{"formula": "orthorhombic BaMnSnSb", "sg": "Cmcm, orthorhombic", "xc": "DFT-HSE06", "net magnetization [μB/atom]": 1.14}
{"formula": "BaSiF6", "sg": "Fm-3m", "xc": "PBEsol+D3", "remark": "without LO-TO splitting", "highest Γ-point phonon frequency [1/cm]": 713}
{"formula": "tetragonal LaIr₂Al₂B", "sg": "P4/mmm, tetragonal", "xc": "DFT-PBEsol", "elastic tensor component C33 [GPa]": 231.3, "elastic tensor component C44 [GPa]": 80.49, "ħω_p (directional average) [eV]": 3.562, "in-plane Drude plasma frequency [eV]": 3.713, "intraband plasma energy for polarisation parallel to the c axis [eV]": 3.238, "direction-averaged ρλ [10⁻¹⁶ Ω m²]": 17.02}
{"formula": "RbK2TlCl4", "sg": "P2/m", "xc": "DFT-HSE06", "formation energy from the elements [eV per atom]": -1.83}
{"formula": "tetragonal Pd₄ZnGaP", "sg": "P4/mmm, tetragonal", "xc": "PET-OMat-S (machine-learned potential)", "elastic tensor component C44 [GPa]": 40.92, "Voigt-Reuss-Hill Poisson ratio ν_VRH": 0.364, "longitudinal acoustic velocity (polycrystalline average) [km/s]": 4.631, "v_t (polycrystal) [km/s]": 2.141, "Debye temperature derived from elastic moduli [K]": 290.4}
{"formula": "rhombohedral KAgF₂", "sg": "R3̄m, rhombohedral", "xc": "DFT-r2SCAN", "density [g/cc]": 3.647, "average nearest-neighbour interatomic distance [angstrom]": 2.176, "unit-cell parameter a [angstrom]": 3.745, "lattice parameter c [angstrom]": 20.80, "mean bond length between the K site and its 6 nearest neighbours [angstrom]": 2.592}
{"formula": "monoclinic PbGe₂Te₃", "sg": "Cm, monoclinic", "case": "biaxially strained by +2% in the (001) plane", "xc": "DFT (LDA)", "average volume per atom [Å3/atom]": 28.4}
{"formula": "cubic W₃Pd", "sg": "Pm3̄n, cubic", "xc": "DFT-HSE06", "DOS near E_F (about ±0.2 eV) [states/eV per atom]": 0.748}
{"formula": "trigonal MgCdSSe", "sg": "P3m1, trigonal", "case": "biaxially strained by -0.5% in the (0001) plane", "xc": "DFT-r2SCAN", "remark": "without LO-TO splitting", "highest Γ-point phonon frequency [1/cm]": 312}
{"formula": "monoclinic CsRbH₂S₂", "sg": "Pm, monoclinic", "case": "biaxially strained by +1.5% in the (100) plane", "xc": "DFT-HSE06", "calculated minimum direct band gap [eV]": 4.101}
{"formula": "tetragonal SrBe₂P₂", "sg": "I4/mmm, tetragonal", "xc": "DFT-HSE06", "average volume per atom [Å3/atom]": 16.7}
{"formula": "rhombohedral Mg₂CdZn₂Se₅", "sg": "R3m, rhombohedral", "case": "cell parameters taken from Mg₂CdZn₂S₅", "xc": "DFT-r2SCAN", "calculated minimum direct band gap [eV]": 2.253}
{"formula": "tetragonal LuRhAu₂", "sg": "P4/mmm, tetragonal", "xc": "PET-OMat-S (machine-learned potential)", "remark": "without LO-TO splitting", "highest Γ-point phonon frequency [1/cm]": 159}
{"formula": "monoclinic Ge₄Si₃C", "sg": "Pm, monoclinic", "xc": "DFT-r2SCAN", "DOS near E_F (about ±0.2 eV) [states/eV per atom]": 0.098}
{"formula": "Zr4SiGe3", "sg": "Pm", "xc": "DFT-PBEsol", "DOS near E_F (about ±0.4 eV) [states/eV per atom]": 0.308, "maximum phonon frequency at Γ (simulation cell) [1/cm]": 346.5, "E_mix (ref. ZrSi and ZrGe, both Pnma) [meV atom⁻¹]": 3.944}
{"formula": "hexagonal SrAl", "sg": "P6₃/mmc, hexagonal", "xc": "DFT-PBEsol", "basal-plane resistivity due to electron-phonon scattering at 300 K [micro-ohm cm]": 33.91, "c-axis ρ_e-ph at 300 K [micro-ohm cm]": 53.52, "dimensionless electron–phonon coupling λ_el-ph": 0.230, "electron mean free path λ (300 K) [nm]": 12.37}